Re2CaO8 (P-3m1); DFT-r2SCAN; magnetic moment: 0.00 Bohr magnetons per atom
MgNi8Co3(PO4)8 (P1); r2SCAN+U (remark: the magnetic order is undecided); magnetic moment: 0.06 Bohr magnetons per atom
AuTcZr2 (P4/mmm); DFT-r2SCAN; magnetic moment: 0.00 Bohr magnetons per atom
WLi2F6 (P42/mnm); r2SCAN+U (remark: the magnetic order is undecided); magnetic moment: 0.22 Bohr magnetons per atom
Sn2Ga6Co (P-62m); DFT-r2SCAN; magnetic moment: 0.00 Bohr magnetons per atom
YPd2Sn (Fm-3m); DFT-r2SCAN; magnetic moment: 0.00 Bohr magnetons per atom
RbC3O3 (C2/m); DFT-r2SCAN; magnetic moment: 0.00 Bohr magnetons per atom
SbXe8I7F56 (I4); r2SCAN+rVV10; magnetic moment: 0.00 Bohr magnetons per atom
PbZn11Mo12O48 (C2); DFT-HSE06; magnetic moment: 0.00 Bohr magnetons per atom
GaBiTeO6 (P-31c); r2SCAN+rVV10; magnetic moment: 0.00 Bohr magnetons per atom
Au2Se3O10 (Cmc21); r2SCAN+D4; magnetic moment: 0.00 Bohr magnetons per atom
Ga4SiC4 (P63mc); DFT-HSE06; magnetic moment: 0.00 Bohr magnetons per atom
Na3ScBr6 (P-31c); r2SCAN+rVV10; magnetic moment: 0.00 Bohr magnetons per atom
MnK2O3 (Cmcm); DFT-r2SCAN; magnetic moment: 0.00 Bohr magnetons per atom
GdNi2Ga (Pnma); DFT-r2SCAN (remark: the magnetic order is undecided); magnetic moment: 1.80 Bohr magnetons per atom
AlFe8 (R-3); DFT-r2SCAN; magnetic moment: 2.25 Bohr magnetons per atom